Simulation summary

Crystal  Symmetry  Case  Functional  Remark  Result
Cr1 Ru3  Pmmn  -  MACE-MPA-0 (machine-learned potential)  -  volume 13.5 Å^3/atom
Na2 S1 Se1  P6_3mc  -  r²SCAN  -  CBM effective mass 0.42 m₀
GeTe (germanium(II) telluride)  R-3m  ultrathin sheet, 4 layers  rVV10  -  cleavage energy Ecl 0.38 J/m²
ZrNiSi  I4/mmm  -  r²SCAN  -  volume 15.1 Å^3/atom
Co1 Ni2 (001)  I4_1/amd  20.7 Å film  BEEF-vdW  -  vacuum work function 4.84 eV
Ni1 Pd3 Se4  P4_2/m  -  r²SCAN  doubtful: the average over energy may be far from the value at the Fermi level itself, and can even change the other way  density of electronic states g(E) within roughly 0.4 eV on either side of the Fermi level 0.544 states/eV per atom
Nb5Se2  I4/mmm  -  r²SCAN+D3(BJ)  -  lattice parameter a 3.354 Å; unit-cell parameter c 23.20 Å; theoretical density 7.925 g/cm3; average nearest-neighbor distance ⟨dNN⟩ 2.732 Å; average layer-to-layer distance 11.60 Å
ZnAlNO  Pca21  (100) surface, 5.5 Å film  HSE  -  calculated lowest direct band-gap energy E_dir 3.323 eV
C7 Hf3 Nb3 Ta1  Cm  -  OFR2  -  density of electronic states g(E) within roughly 0.4 eV on either side of the Fermi level 0.284 states/eV per atom
Mn3 Ta1  P3m1  neutral Ta_Mn (site 3 of 5), 36-atom cell, Ta-rich  r²SCAN  not the ground state; doubtful: the cells may be in different spin or electronic states, so their differences needn't come from the stated change  ΔEf 0.08 eV
NaReO4 (sodium rhenate(VII))  I4_1/a  (001) slab, 8.7 Å film  HSE06@PBE  -  calculated lowest direct band-gap energy E_dir 5.229 eV
Al3 Cr1 Ge2 La3  P-62m  -  r²SCAN  -  net spin moment 0.31 μ_B/atom